First-principles data

| Formula | Space group | Method | Incompressibility [GPa] |
|---|---|---|---|
| Cu3Mg2SbO6 | R-3c | r²SCAN+rVV10 | 134 |
| CdIn2SnP4 | P-42m | r²SCAN+rVV10 | 69 |